Calculated properties

When a neutral vacancy on the Cd sublattice (V_Cd) in triclinic CdAl3PbAs5 [P1] is calculated with r²SCAN with the RPA's correction, the energy of a vacancy of Cd with the RPA's correction is 3.13 eV.